First-principles data

| Compound | Space group | Case | Theory | Remark | Result |
|---|---|---|---|---|---|
| In3P2Sb | I-4m2 | - | SevenNet-0 (machine-learned potential) | - | highest zone-centre vibration of the computed cell 298.1 cm⁻¹ |
| Pb$_3$Sn$_2$SeTe$_4$ | No. 8 | P-on-Te substitution (P$_{\mathrm{Te}}$) (site 2 of 4), 1 in 12 | HSE06 | - | computed widest gap near the Fermi level 0.471 eV; computed gap between filled and empty levels 0.000 eV |
| VCo$_3$Si$_5$ | No. 119 | Ni-on-Co substitution (Ni$_{\mathrm{Co}}$) (next to 8 Si), 1 in 12 | r2SCAN | - | lattice constant a 3.766 Å; lattice constant c 16.21 Å; mean distance from the doped site to its 8 nearest neighbours 2.342 Å; change in volume per atom 0.180 % |
| Sc$_2$TiGa$_9$ | No. 123 | neutral Ga vacancy (V$_{\mathrm{Ga}}$) (site 1 of 4), 24-atom cell, from the pure elements | r2SCAN+D3(BJ) | doubtful | defect formation energy 0.39 eV |
| Zr2VGe6 | C222 | - | r2SCAN+SOC | - | volume 16.9 Å³ per atom |
| CuP$_2$O$_4$H$_4$ | No. 14 | neutral O vacancy (V$_{\mathrm{O}}$) (site 2 of 2), 44-atom cell | r2SCAN+D3(BJ) | - | mean outward shift of the defect site's first shell of neighbours -0.460 Å; largest shift of a host atom 0.869 Å |
| V$_5$W$_4$ | No. 164 | Mo-on-W substitution (Mo$_{\mathrm{W}}$) (next to 8 V), 1 in 16 | PET-OMAD-S (machine-learned potential) | - | substitution energy -0.10 eV |
| La3AuAl3Si2 | P-62m | (10-10) surface, 6.2 Å film | r2SCAN | - | work function 2.44 eV |
| Ti$_2$Ir$_6$B | No. 123 | - | GAM | - | density of states within about 0.4 eV of the Fermi level 0.405 states/eV per atom |
| RbAlPH | No. 186 | (11$\bar{2}$0) slab, 9.9 Å film | PBEsol | - | ionization potential 3.56 eV |
| β-MoGe$_2$ | - | Ag-on-Ge substitution (Ag$_{\mathrm{Ge}}$), 1 in 18 | r2SCAN | - | lattice constant a 3.317 Å; lattice constant c 8.293 Å; mean distance from the doped site to its 10 nearest neighbours 2.761 Å; change in volume per atom 1.089 % |
| Pt$_2$GeSi | No. 51 | - | SevenNet-l3i5 (machine-learned potential) | without LO-TO splitting | top optical phonon 294 cm⁻¹ |